Computed values

| Crystal | Theory | Remark | Result |
|---|---|---|---|
| P-3m1 PtSe2(0001) on Im-3m Ta(110) | r2SCAN+rVV10 | - | work of separation per unit area 2.24 J/m^2; d_min (film–substrate) 2.55 Å; work function of the film minus that of the substrate 0.000140 eV |
| MgI2 (0001) [P-3m1]/YOF (0001) [R-3m] stack | r2SCAN+rVV10 | - | work of separation per unit area 0.195 J/m^2; d_min (film–substrate) 3.15 Å; interface dipole -0.184 eV |
| CdS (10-10) [P63mc]/InN (0001)A [P63mc] stack | r2SCAN+rVV10 | - | work of separation per unit area 1.11 J/m^2; d_min (film–substrate) 1.69 Å |
| CaMoO4 (101) [I41/a]/SrN6 (113) [Fddd] stack | r2SCAN+rVV10 | - | work of separation per unit area 0.750 J/m^2; d_min (film–substrate) 2.44 Å; interface dipole -0.465 eV |
| R-3m RbNdSe2(10-11) on F-43m GaAs(110) | r2SCAN+rVV10 | - | work of separation per unit area 0.241 J/m^2; d_min (film–substrate) 2.56 Å; interface dipole -1.26 eV |
| CuAl (10-1) [C2/m]/Ru (10-11) [P63/mmc] stack | r2SCAN+rVV10 | - | work of separation per unit area 4.33 J/m^2; d_min (film–substrate) 2.43 Å; work function of the film minus that of the substrate -0.706 eV |
| Fm-3m CeO2(111) on P63mc GaN(0001)A | r2SCAN+rVV10 | - | work of separation per unit area 1.93 J/m^2; d_min (film–substrate) 1.89 Å; interface dipole -0.832 eV |
| Zr (10-10) [P63/mmc]/Fe2B (101) [I4/mcm] stack | r2SCAN+rVV10 | - | work of separation per unit area 4.28 J/m^2; d_min (film–substrate) 2.40 Å; work function of the film minus that of the substrate -0.377 eV |
| P42/mnm IrO2(110) on Pmn21 Cu2CdSiS4(110) | r2SCAN+rVV10 | this method failed a lab check: work of separation | work of separation per unit area 1.05 J/m^2 |
| NaBr (100) [Fm-3m]/BiOF (001) [P4/nmm] stack | r2SCAN+rVV10 | - | work of separation per unit area 0.345 J/m^2; d_min (film–substrate) 2.31 Å; interface dipole 0.288 eV |
| I4/mmm Ba2PbO4(001) on F-43m NbRuSb(110), fit 2 | r2SCAN+rVV10 | - | work of separation per unit area 2.23 J/m^2; d_min (film–substrate) 1.79 Å; interface dipole -2.00 eV |
| Cu (110) [Fm-3m]/PdCu3 (110) [Pm-3m] stack, coincidence cell 3 | r2SCAN+rVV10 | - | work of separation per unit area 4.30 J/m^2; d_min (film–substrate) 2.49 Å; work function of the film minus that of the substrate -0.0183 eV |
| KLuS2 (10-14) [R-3m]/RbLuS2 (10-14) [R-3m] stack | r2SCAN+rVV10 | - | work of separation per unit area 1.09 J/m^2; d_min (film–substrate) 2.69 Å; interface dipole 0.192 eV |
| NbSe2 (0001) [P63/mmc]/Mg4Nb2O9 (0001) [P-3c1] stack | r2SCAN+rVV10 | this method failed a lab check: work of separation | work of separation per unit area 0.447 J/m^2 |
| SrCN2 (11-20) [R-3m]/Al2O3 (01-12) [R-3c] stack | r2SCAN+rVV10 | - | work of separation per unit area 1.10 J/m^2; d_min (film–substrate) 2.03 Å; interface dipole -2.73 eV |
| Cu (111) [Fm-3m]/Ta2GaC (0001) [P63/mmc] stack | r2SCAN+rVV10 | - | work of separation per unit area 4.52 J/m^2; d_min (film–substrate) 2.48 Å; work function of the film minus that of the substrate -0.235 eV |